Calculated properties

Rb3SeS4 (C2, no. 5) by r²SCAN+rVV10 => mass density 3.23 g cm⁻³, formation energy ΔEcp relative to the most competing phases 64 meV per atom, cohesive energy Ec 3.05 eV/atom
CaNaSbO4 (P21/c, no. 14) by DFT-r2SCAN => mass density 4.53 g cm⁻³, formation energy ΔEcp relative to the most competing phases 21 meV per atom, cohesive energy Ec 4.67 eV/atom